Calculated properties

Q: What does HSE06 give for GaP(100) deposited on Ga2AsP(001) [zincblende (100)], coincidence cell 4 (remark: not checked against measurements)?
A: The VBO (GaP − Ga2AsP) is -0.32 eV and the CBO (GaP − Ga2AsP) is 0.13 eV.

Task: estimate the r2SCAN+rVV10 with dielectric-dependent hybrid r2SCAN band edges result for GaAs(100) deposited on GaP(100), coincidence cell 2.
Answer: VBO (GaAs − GaP) 0.50 eV

Task: estimate the r2SCAN+rVV10 result for CuInSe2(110) deposited on InGaP2(112) [zincblende (110)], coincidence cell 2 (remark: not checked against measurements).
Answer: VBO (CuInSe2 − InGaP2) 0.45 eV and CBO (CuInSe2 − InGaP2) -0.92 eV

Q: What does r2SCAN+rVV10 with HSE06 band edges give for PbTi3O7(001) deposited on BeTe(111)B?
A: The VBO (PbTi3O7 − BeTe) is -2.72 eV and the CBO (PbTi3O7 − BeTe) is -1.82 eV.

Task: estimate the r2SCAN+rVV10 with HSE06 band edges result for P-1 Ca2V2O7(001) on I-42d CuInS2(110).
Answer: VBO (Ca2V2O7 − CuInS2) -3.17 eV and CBO (Ca2V2O7 − CuInS2) 0.15 eV

Q: What does r2SCAN+rVV10 with HSE06 band edges give for F-43m InP(110) on R-3m RbSmS2(10-14) (remark: 4f levels left out)?
A: The VBO (InP − RbSmS2) is 1.08 eV and the CBO (InP − RbSmS2) is -0.63 eV.

Task: estimate the r2SCAN+rVV10 with HSE06 band edges result for MgSe2(100) deposited on Si(111).
Answer: VBO (MgSe2 − Si) -1.32 eV and CBO (MgSe2 − Si) 0.23 eV

Task: estimate the r2SCAN+rVV10 with HSE06 band edges result for 6H SiC(10-10) deposited on AlN(10-10).
Answer: VBO (SiC − AlN) 1.90 eV and CBO (SiC − AlN) -0.83 eV

Task: estimate the r2SCAN+rVV10 with HSE06 band edges result for CsGeI3(11-20) deposited on CdSnAs2(110).
Answer: VBO (CsGeI3 − CdSnAs2) -0.53 eV and CBO (CsGeI3 − CdSnAs2) 0.35 eV

Q: What does r2SCAN+rVV10 with HSE06 band edges give for GaP(110) deposited on Ba2ZnBi2(011)?
A: The VBO (GaP − Ba2ZnBi2) is -1.60 eV and the CBO (GaP − Ba2ZnBi2) is 0.58 eV.

Task: estimate the r2SCAN+rVV10 with HSE06 band edges result for RuSb2(110) deposited on GaP(110).
Answer: VBO (RuSb2 − GaP) 0.30 eV and CBO (RuSb2 − GaP) -1.39 eV

Task: estimate the r2SCAN+rVV10 with HSE06 band edges result for Pbcm CaNb2O4(010) on Ibam SiSe2(100).
Answer: VBO (CaNb2O4 − SiSe2) 2.53 eV and CBO (CaNb2O4 − SiSe2) 1.96 eV

Q: What does r2SCAN+rVV10 with HSE06 band edges give for P3121 Te(10-10) on Pnma GeS(100)?
A: The VBO (Te − GeS) is 0.44 eV and the CBO (Te − GeS) is -0.84 eV.

Q: What does r2SCAN+rVV10 with dielectric-dependent hybrid r2SCAN band edges give for I-42d MgGeP2(110) on I-42d MgGeAs2(110) (remark: not checked against measurements)?
A: The VBO (MgGeP2 − MgGeAs2) is -0.53 eV and the CBO (MgGeP2 − MgGeAs2) is 0.05 eV.

Task: estimate the r2SCAN+rVV10 with HSE06 band edges result for t-ZrO2(001) deposited on BaHI(001).
Answer: VBO (ZrO2 − BaHI) -2.83 eV and CBO (ZrO2 − BaHI) -0.63 eV

Task: estimate the r2SCAN+rVV10 with HSE06 band edges result for Lu2SiO5(10-1) deposited on InP(110).
Answer: VBO (Lu2SiO5 − InP) -2.42 eV and CBO (Lu2SiO5 − InP) 2.72 eV

Q: What does r2SCAN+rVV10 with HSE06 band edges give for CuAlS2(103) deposited on CuBSe2(103) (remark: not checked against measurements)?
A: The VBO (CuAlS2 − CuBSe2) is -0.90 eV and the CBO (CuAlS2 − CuBSe2) is -0.11 eV.

Task: estimate the r2SCAN+rVV10 with dielectric-dependent hybrid r2SCAN band edges result for I-42d MgGeAs2(100) on P-4m2 AlGaAs2(001) [zincblende (100)], fit 3 (remark: not checked against measurements).
Answer: VBO (MgGeAs2 − AlGaAs2) -0.06 eV and CBO (MgGeAs2 − AlGaAs2) -0.23 eV

Q: What does r2SCAN+rVV10 with HSE06 band edges give for Bi2O2Te(112) deposited on InN(10-10)?
A: The VBO (Bi2O2Te − InN) is 1.24 eV.

Q: What does r2SCAN+rVV10 with HSE06 band edges give for SrMg2N2(10-11) deposited on SiO2(110) (I-42d)?
A: The VBO (SrMg2N2 − SiO2) is 3.81 eV and the CBO (SrMg2N2 − SiO2) is -1.07 eV.

Task: estimate the r2SCAN+rVV10 with HSE06 band edges result for PbS(100) deposited on tetragonal GeO2(100).
Answer: VBO (PbS − GeO2) 4.02 eV

Q: What does r2SCAN+rVV10 with HSE06 band edges give for Cu3TaSe4(110) deposited on BP(110)?
A: The VBO (Cu3TaSe4 − BP) is -0.31 eV and the CBO (Cu3TaSe4 − BP) is 0.14 eV.

Q: What does r2SCAN+rVV10 with HSE06 band edges give for InGaSb2(100) [zincblende (110)] deposited on MoSe2(0001)?
A: The VBO (InGaSb2 − MoSe2) is 0.84 eV and the CBO (InGaSb2 − MoSe2) is -0.45 eV.

Q: What does r2SCAN+rVV10 with HSE06 band edges give for CaS(100) deposited on tetragonal GeO2(100)?
A: The VBO (CaS − GeO2) is 3.44 eV and the CBO (CaS − GeO2) is 3.08 eV.

Task: estimate the r2SCAN+rVV10 with HSE06 band edges result for Lu2O3(110) deposited on AlSb(110).
Answer: VBO (Lu2O3 − AlSb) -3.29 eV and CBO (Lu2O3 − AlSb) 0.87 eV

Q: What does r2SCAN+rVV10 with HSE06 band edges give for rhombohedral InSe(0001) deposited on BaAl2O4(0001)?
A: The VBO (InSe − BaAl2O4) is 1.11 eV and the CBO (InSe − BaAl2O4) is -3.40 eV.

Task: estimate the r2SCAN+rVV10 with HSE06 band edges result for PbF2(110) deposited on SnSe(010) (Cmcm).
Answer: VBO (PbF2 − SnSe) -2.89 eV

Q: What does r2SCAN+rVV10 with HSE06 band edges give for Ca2PI(10-11) deposited on SiGe(110)?
A: The VBO (Ca2PI − SiGe) is -1.31 eV and the CBO (Ca2PI − SiGe) is 0.01 eV.

Task: estimate the r2SCAN+rVV10 with HSE06 band edges result for R-3m RbNdS2(10-14) on Fm-3m Rb2S(111) (remark: 4f levels left out).
Answer: VBO (RbNdS2 − Rb2S) -0.22 eV and CBO (RbNdS2 − Rb2S) -0.11 eV

Task: estimate the r2SCAN+rVV10 with HSE06 band edges result for cubic GeTe(100) deposited on Th3P4(100).
Answer: VBO (GeTe − Th3P4) 0.19 eV and CBO (GeTe − Th3P4) -0.08 eV

Q: What does r2SCAN+rVV10 with HSE06 band edges give for SiC2N4(110) deposited on Ag2MoO4(110)?
A: The VBO (SiC2N4 − Ag2MoO4) is -0.63 eV and the CBO (SiC2N4 − Ag2MoO4) is 1.43 eV.

Task: estimate the r2SCAN+rVV10 with HSE06 band edges result for CdSnAs2(100) deposited on InGaAs2(001) [zincblende (100)], coincidence cell 4 (remark: not checked against measurements).
Answer: VBO (CdSnAs2 − InGaAs2) 0.00 eV and CBO (CdSnAs2 − InGaAs2) -0.37 eV